DFT results

Formula & System & Functional & Remark & Ru-Cl distance at the transition state (a bond that the reaction forms) [Å] & Ru-Cl distance at the transition state (a bond that the reaction breaks, shorter of two) [Å] & Ru-Cl distance at the transition state (a bond that the reaction breaks, longer of two) [Å] & Lower bound on the transition state's imaginary frequency [cm-1] \\
\hline
Ru(0001) with 6.0 Cl per nm² on its terrace & etch step *RuO2Cl + *Cl → RuO2Cl2(g) (the Ru is an adatom, and takes Cl from the terrace), 1.01 nm² cell & r²SCAN+rVV10 & the saddle may be that of another motion & 3.80 & 2.31 & 2.94 & 52 \\